DFT results

We ran HSE06 on SrHfP2 (space group R3m) and found that its calculated electronic band gap is 0.0 eV.